Simulation summary

| Compound | System | Functional | Remark | Result |
|---|---|---|---|---|
| the reaction Al(CH3CH(CH2)CH3)3Cl* → Al(CH3CH(CH2)CH3)3* + Cl* on Al-terminated Al3Ta(110) | - | optB88-vdW//rev-vdW-DF2 | the same calculation in rev-vdW-DF2 missed its lab check | Ea from the adsorbed reactant 0.46 eV |
| decomposition of surface-bound CH3C to surface CH3 and a C adatom on Si-terminated tetragonal MoSi2(112) | - | RPBE//rev-vdW-DF2 | - | Ea from the adsorbed reactant 2.37 eV |
| WO((CH3)3CN)* → W((CH3)3CN)* + O* on W(110) | - | rev-vdW-DF2 | this method missed its lab check; the saddle has no imaginary mode on a rigid slab; the barrier may be too low, as DFT didn't follow the whole path | Ea from the adsorbed reactant 1.00 eV |
| the reaction SiHF* → SiH* + F* on Ru(0001) | - | r2SCAN+rVV10//rev-vdW-DF2 | the same calculation in rev-vdW-DF2 missed its lab check; a bond is so stretched that an adsorbate may be little more than its pieces; the barrier may be far too high, as the path may not begin at the reactant's lowest pose | Ea from the adsorbed reactant 1.59 eV |
| the reaction Zn(C2H5)(hfac)* → Zn(hfac)* + C2H5* on Rh(111) | hfac: hexafluoroacetylacetonate | RPBE//rev-vdW-DF2 | the reactant is unbound in this method, so this means little | Ea from the adsorbed reactant 0.13 eV |
| reaction Al(iPr-amd)(C2H5)2* → Al(iPr-amd)(C2H5)* + C2H5* on Al/Co-terminated CoAl(110) | iPr-amd: N,N'-diisopropylacetamidinate | r2SCAN+rVV10//rev-vdW-DF2 | the same calculation in rev-vdW-DF2 missed its lab check; the saddle has no imaginary mode on a rigid slab; the slab's lower magnetic state isn't used | Ea from the adsorbed reactant 0.10 eV; ETS − E(gas-phase reactant) -1.56 eV |
| dissociation of adsorbed Al(C2H5)I2 into adsorbed AlI2 and C2H5 on the Al-terminated Al3Ti(110) surface | - | rev-vdW-DF2 | this method missed its lab check | Ea from the adsorbed reactant 0.32 eV; ETS − E(gas-phase reactant) -1.75 eV |
| SiHI(ads) → SiI(ads) + H(ads) on Si-terminated NbSi2(10-12) | - | RPBE//rev-vdW-DF2 | - | Ea from the adsorbed reactant 0.02 eV |
| MoO2Cl(a) → MoOCl(a) + O(a) on the Mo(110) surface with a preadsorbed oxygen density of 8.0 atoms/nm² | cell cross-section 1.12 nm^2 | optB88-vdW//rev-vdW-DF2 | the same calculation in rev-vdW-DF2 missed its lab check on clean surfaces' barriers; the layer rearranges into a higher form than its reference, and a lower one may exist; the barrier may be too high, as the path starts above the reactants' lowest state; the saddle has no imaginary mode on a rigid slab | Ea from the adsorbed reactant 0.67 eV |
| SiFI3(ads) → SiFI2(ads) + I(ads) on Si-terminated TaSi2(10-12) | - | r2SCAN+rVV10//rev-vdW-DF2 | the same calculation in rev-vdW-DF2 missed its lab check | Ea from the adsorbed reactant 0.22 eV; ETS − E(gas-phase reactant) -0.42 eV |
| surface dissociation step CH2NH2* + * → CH2NH* + H* on Ni/Si-terminated NiSi(111) | - | r2SCAN+rVV10//rev-vdW-DF2 | the same calculation in rev-vdW-DF2 missed its lab check | Ea from the adsorbed reactant 0.70 eV |
| reaction Al(iPr-amd)I* → Al(iPr-amd)* + I* on Al-terminated θ-CuAl2(001) | iPr-amd: N,N'-diisopropylacetamidinate | optB88-vdW//rev-vdW-DF2 | the same calculation in rev-vdW-DF2 missed its lab check | Ea from the adsorbed reactant 0.44 eV |